DFT results

At the LDA level, Mg<sub>4</sub>SnGeO<sub>4</sub>Se<sub>4</sub> in Cm, monoclinic (remark: doubtful: the gap is so narrow that the bands may be crossed or inverted) shows a calculated band gap of 0.1 eV.
At the r2SCAN+D3(BJ) level, the (001) surface of rock-salt GaN in Fm-3m (10.7 Å film) shows a calculated band gap of 0.1 eV. In experiments on bulk GaN (adamantine), the band gap is 3.4 eV (300 K).